Simulation summary

We ran HSE06 on r2SCAN geometries on a recoiling Si atom in Si3N4 (β-Si3N4 structure, bonded to 4 N, 182-atom cell at 0 K, kicked along [-0.9 -0.1 1 -0.09], 56° from pointing at a bonded neighbour, on a line that passes 1.3 Å from the N atom 3.0 Å ahead, one trajectory after a recoil of 81 eV) (remark: not checked against measurements) and found that its max. PE over trajectory frames (perfect lattice taken as zero) is 56.39 eV.
We ran PBEsol on r2SCAN geometries on a primary knock-on silicon atom in SiGe (F-43m, no. 216) (single 9.95 eV recoil event, 4 Ge nearest neighbours, 144-atom supercell at 0 K, initial velocity ~3° from [-1-1-1] and 68° from the vector to one of those neighbours, aimed to miss the Ge atom 4.1 Å ahead by 2.1 Å) (remark: not checked against measurements) and found that its max. PE over trajectory frames (perfect lattice taken as zero) is 6.83 eV.
We ran HSE06 on r2SCAN geometries on a primary knock-on silicon atom in SiC (P6_3mc, no. 186) (4H polytype, PKA on one of the inequivalent sites with 4 C nearest neighbors, 192-atom supercell at 0 K, recoil along [0.83 -1 0.17 -0.06], 51° from the direction to a bonded neighbor, impact parameter 0.6 Å with the C atom 3.6 Å ahead, single trajectory at a PKA energy of 51.4 eV) (remark: not checked against measurements) and found that its max. PE over trajectory frames (perfect lattice taken as zero) is 41.15 eV.
We ran RPBE on r2SCAN geometries on a primary knock-on oxygen atom in Al2O3 (corundum-type, 4-fold Al coordination, 190-atom cell, T = 0 K, single 32.6 eV recoil event along [1 -0.64 -0.36 -0.5], 54° from the vector to a bonded neighbor, aimed to pass 0.7 Å from the O atom 2.6 Å ahead) (remark: not checked against measurements) and found that its max. PE over trajectory frames (perfect lattice taken as zero) is 25.16 eV.